Calculations on the reaction Rh(cyclo[CCH2CH2CHCHCH2CH2CH])(EtCp)* → Rh(EtCp)* + cyclo[CCH2CH2CHCHCH2CH2CH]* on Rh(100) with harmonic transition-state theory on rev-vdW-DF2 (remark: this method missed its lab check on barriers; an adsorbate's ring lies on the surface, and has nearly left its metal; a much lower path may exist; DFT didn't follow the whole path; the saddle is mainly another motion than the bond's breaking) yield a log10 of the forward rate constant in s⁻¹ (200 °C) of -4.6, a log10 of the forward rate constant in s⁻¹ (300 °C) of -1.5 and a log10 of the forward rate constant in s⁻¹ (400 °C) of 0.7.